compound	symmetry	case	measured	theory	remark	result
monoclinic ordered Mg$_{0.125}$Zn$_{0.875}$O	No. 6	copper on the zinc site (site 7 of 7), x_Cu = 14.3%	-	GGA-PBEsol	-	total spin moment per cell 1 Bohr magnetons; maximum spin magnetic moment on a single atom 0.586 Bohr magnetons
orthorhombic HfVO$_4$(1 0 0)	No. 65	6.5-Å-thick slab	-	LDA	doubtful: it includes the strain energy of another functional's geometry	specific surface energy 0.90 J/m²
Cs2MnH5F	I4mm	-	-	revPBE	-	theoretical VBM–CBM gap 2.00 eV
cubic ordered Ta$_3$Sn$_{0.5}$Ge$_{0.5}$	No. 200	arsenic on the germanium site, substitution level 1/4	-	r²SCAN	doubtful	D(E) averaged from about 0.4 eV below to about 0.4 eV above E$_F$ 0.776 states/eV per atom
monoclinic PtNiCu$_2$	No. 8	-	-	GGA-PBEsol	-	formation energy from the elements -0.05 eV per atom
BaMnAu2	P4/mmm	-	-	rVV10	doubtful: it includes the strain energy of another functional's geometry	formation energy from the elements -0.17 eV per atom
CdInAlO4	R3m	neutral In vacancy, 28-atom cell	-	PBEsol0	-	theoretical width of the largest electronic gap close to E$_F$ 1.195 eV; theoretical gap between the highest occupied and lowest unoccupied levels 0.966 eV; total spin moment per cell 3 Bohr magnetons; maximum spin magnetic moment on a single atom 0.555 Bohr magnetons
orthorhombic Ta$_2$O$_5$ (ditantalum pentoxide)	No. 65	(0 1 0) facet, 13.0-Å-thick slab	Ta2O5 (phase not stated): electron affinity = 3.3 eV	LDA	-	electron affinity 5.06 eV
orthorhombic Cd$_3$CoSe$_3$S	No. 38	-	-	GGA-PBE	-	cell volume per atom 26.6 Å³ per atom
Ca2N	-	(11-20) film, about 9 Å thick, with Sr for the outermost Ca	-	rVV10	-	D(E) averaged from about 0.2 eV below to about 0.2 eV above E$_F$ 0.410 states/eV per atom
orthorhombic WO$_3$ (tungstia)	No. 63	-	-	r²SCAN	-	unit-cell edge length a 5.468 Å; unit-cell parameter b 5.506 Å; c-axis length 7.430 Å
monoclinic BiSbSeTe$_2$(0 1 0)	No. 8	8.5-Å-thick slab	-	LDA	doubtful: it includes the strain energy of another functional's geometry	specific surface energy 0.50 J/m²